DFT results

| Crystal | Symmetry | Case | Method | Remark | Result |
|---|---|---|---|---|---|
| Y2Ni2Te | P-6m2 | - | PBEsol | - | elastic stiffness constant C$_{33}$ 136.5 GPa; elastic stiffness constant C$_{44}$ 28.89 GPa; Hill-averaged Poisson ratio 0.349; longitudinal wave velocity of the polycrystalline aggregate 4.356 km/s; transverse sound velocity v$_t$ of the polycrystalline aggregate 2.098 km/s; Θ$_D$ (elastic) 252.6 K |
| Ag2Cu3In | Cm | (010) surface, 6.1 Å film | r2SCAN | - | surface formation energy 1.02 J/m² |
| K$_2$SnSeTe | P-1, no. 2 | neutral vacancy on the potassium sublattice (6-fold site), 30-atom supercell, referenced to the pure elements | PBEsol | - | defect formation enthalpy ΔH$_f$ 2.18 eV |
| CsMgAgS$_2$ | Cmme, no. 67 | - | HSE06 | - | energy at which optical absorption first reaches 10 per micrometre 4.312 eV; reflectance at 589 nm 12.24 %; refractive index at a wavelength of 589 nm 2.076; extinction coefficient κ (λ = 589 nm) 0.000; refractive index at a wavelength of 193 nm 2.049; extinction coefficient κ (λ = 193 nm) 1.519 |
| Ca$_2$ZrSnP$_4$ | P2/m, no. 10 | - | MACE-MPA-0 (machine-learned potential) | - | Θ$_D$ (elastic) 359.4 K |
| ZrPo | P6$_3$/mmc, no. 194 | (10-10) facet, thickness t = 9.8 Å | r2SCAN | - | work function 3.68 eV |
| AgIn | P6/mmm | (10-10) surface, 8.2 Å film | PBEsol | doubtful | DOS near E$_F$ (about ±0.2 eV) 0.340 states/eV per atom |
| HgZn$_5$Se$_3$Te$_3$ | Cm, no. 8 | iodine on the tellurium site (site 2 of 3), on 1 of 9 sublattice sites | r2SCAN+D3(BJ)-ATM | doubtful | energy of substitution 0.82 eV |
| SrZn2In | R3m | (11-20) surface, 8.8 Å film | PBEsol | - | work function 3.56 eV |
| tetragonal KBH$_4$ | - | (001) facet, thickness t = 13.0 Å | HSE06 | - | calculated E$_g$^dir 6.928 eV |
| Sc$_4$TiN$_4$ | I4/m, no. 87 | (100) facet, thickness t = 7.0 Å | WC | - | work function 2.16 eV |
| Nb$_3$Al$_2$ | P4/mbm, no. 127 | (100) facet, thickness t = 13.9 Å | r2SCAN | - | surface formation energy 2.64 J/m² |